DFT results

GGA-PBE run on Cd2 S2 Se1 Zn1 (P3m1, trigonal) (remark: without LO-TO splitting) finished: highest Γ-point phonon frequency = 303 cm^-1